formula & symmetry & case & theory & remark & energy of formation [eV] \\
\hline
Zn6S5Se & P31m & Va_Zn[0] defect (site 1 of 3), supercell size: 36 atoms, reference: pure elements & PBEsol+D3 & doubtful: it includes the strain energy of another functional's geometry & 4.26 \\
ScAsTe & P4/nmm & Sc_i[0] defect, supercell size: 24 atoms, reference: pure elements & r2SCAN meta-GGA & doubtful & -0.15 \\
In2PSb & P1 & neutral P-on-Sb antisite (site 2 of 2), 36-atom cell, from the pure elements & SCAN+rVV10 & doubtful: it includes the strain energy of another functional's geometry & -0.05 \\
ordered NiSe0.5S1.5 & - & Va_Se[0] defect in a sheet, supercell size: 36 atoms, reference: pure elements & MACE-MPA-0 (machine-learned potential) & - & 0.42 \\
PtVNb6 & I4/mmm & Nb_Pt[0] defect, supercell size: 32 atoms, reference: pure elements & r2SCAN meta-GGA & - & 1.22 \\
Cd6SSe2Te3 & Pmm2 & Te_i[0] defect, supercell size: 24 atoms, reference: pure elements & HSE06 hybrid DFT & - & 1.59 \\
MoMgO4 & Cmcm & Va_Mg[0] defect, supercell size: 36 atoms, reference: pure elements & r2SCAN meta-GGA & - & 10.46 \\
MoWS3Te & R3m & Mo_i[0] defect, supercell size: 24 atoms, reference: pure elements & r2SCAN meta-GGA & doubtful: it includes the strain energy of another functional's geometry & 3.47 \\